| Compound | System | Method | Remark | Result |
|---|---|---|---|---|
| cluster of 3 tin atoms on an octahedrally coordinated (1T) PtSe2 monolayer | most favorable lying-down configuration | r2SCAN+rVV10 | - | shortest Sn-Sn distance in the cluster 3.00 Å; shortest distance to a surface Se atom 2.66 Å; Q_Bader of the cluster 0.54 e; cluster net spin magnetic moment from Hirshfeld analysis 0.0 Bohr magnetons; adhesion energy from a single-point free-cluster reference at the supported geometry (positive if bound) 2.04 eV |
| 5-atom Sn cluster on the bare TaC(100) surface | lowest-energy 3D or upright configuration | r2SCAN+rVV10 | - | shortest Sn-Sn distance in the cluster 2.87 Å; shortest distance to a surface C atom 2.26 Å; Q_Bader of the cluster 0.37 e; cluster net spin magnetic moment from Hirshfeld analysis 0.0 Bohr magnetons; adhesion energy from a single-point free-cluster reference at the supported geometry (positive if bound) 9.24 eV |
| Sn_5 on clean C54 TiSi2(001) | lowest-energy 3D or upright configuration | r2SCAN+rVV10 | the thin slab distorts; the surface is metastable, as it has a lower form | shortest Sn-Sn distance in the cluster 2.88 Å; shortest distance to a surface Si atom 2.61 Å; Q_Bader of the cluster -0.43 e; cluster net spin magnetic moment from Hirshfeld analysis 0.0 Bohr magnetons; adhesion energy from a single-point free-cluster reference at the supported geometry (positive if bound) 8.91 eV |